SrCu$_{2}$P$_{2}$ [I4/mmm, tetragonal] | r2SCAN | mean atomic volume: 16.6 Å^3/atom
TlTaO3 [Fd-3m], (110) surface | r2SCAN (remark: may be polar) | surface energy: 1.33 J m-2